Computed values

At the HSE06 level, O on As's site next to a vacancy of Ga in zinc-blende GaAs (space group F-43m) (net spin 2 μB at charge 0 and 1 μB at charge -1) shows a transition level ε(0/−1) measured from the VBM of 0.20 eV and a transition level ε(0/−1) measured down from the CBM of 1.15 eV.